Simulation summary

r²SCAN with spin-orbit coupling gives HfSe2S (space group P21/m) a bandgap computed using r2SCAN with SOC of 0.57 eV.